GaInO4Zn (P2/m, No. 10), F(O)-F(i) associate, Ga and Zn ordered in rows, charge +1, spin 1/2, on the O site with 2 Ga and 2 Zn at a mean 1.99 Å, about C1 symmetry, nucleus: F with 1 Ga at 1.83 Å, part of the defect, 4.05 Å from the atom with the most spin
functional: HSE06
∫(ρ↑ − ρ↓) dV over the atom's Voronoi cell: 0.001 electrons
PAW-sphere p spin population of the atom: 0.001 electrons

silicon (100)-(2×1) surface with one NH2 group and one hydrogen atom per dimer and the groups lined up on one side of the row, band of the symmetric Mo-O stretch of O bonded to Mo (one mode per cell) at the reacting site after the step N-H* + MoO2Cl2 → N-MoO2Cl* + HCl, cell area 1.2 nm²
functional: rev-vdW-DF2
remark: the product may have lower forms
d_avg of the bonds involved in the stretching mode: 1.706 angstrom

surface-hydroxylated m-HfO2(-111) (2.3 OH_t and 2.3 OH_br per nm²), surface Hf atom (bonded to 6 O, and to I of the adsorbate; 1.5 Å below the adsorbate-free surface's top heavy atom) beside reacted HI (split into I (on Hf) and H (on O)), adsorbate coverage of 0.76 per nm²
functional: r²SCAN ΔSCF on r²SCAN+rVV10 geometries
remark: its lab check passed, but had no case like this; other products may be lower; less sure for a transition metal in a compound
Hf 4f7/2 binding energy shift relative to the substrate peak: 0.02 eV
ΔBE_initial(Hf 4f7/2) vs. substrate peak: 0.08 eV
final-state term of ΔEB(Hf 4f7/2) relative to the substrate peak: -0.06 eV

(2,4-dimethylpentadienyl)(ethylcyclopentadienyl)ruthenium adsorbed on amorphous SiO2 with 4.1 Si-CH3 per nm², coverage 0.69 per nm², intact
functional: HSE06-D3//r²SCAN+rVV10
remark: not checked against measurements; one small patch, and a learned potential made the glass
adsorption energy, defined as E(adsorbate/surface) − E(surface) − E(free adsorbate): -0.81 eV

bare (0001)-oriented ruthenium surface, surface Ru atom (bonded to 9 Ru, and to Cl and Al of the adsorbate; level with the adsorbate-free surface's top heavy atom; one of 2 alike) beside intact adsorbed AlCl3, adsorbate coverage of 0.99 per nm²
functional: r²SCAN on r²SCAN+rVV10 geometries
remark: at best metastable, as a reacted form is lower
Bader effective charge of ruthenium in the ground state: 0.05 e
final-state partial charge on Ru from Bader analysis, including the charge of the core hole: -0.23 e

hydroxylated α-Al2O3(0001), with 15.3 bridging OH per nm², reaction O-H* + O-ZnEt* → (O)2Zn* + C2H6 (later ligand exchange; following O-H* + ZnEt2 → O-ZnEt* + C2H6; the grafted Zn is bonded to one O and two OH of the surface), 1.37 nm² cell
functional: r²SCAN+rVV10
remark: not checked against measurements
reaction energy to the separated products: 0.38 eV
energy change of reaction up to the adsorbed products: 0.10 eV
E_des of the gaseous product: 0.28 eV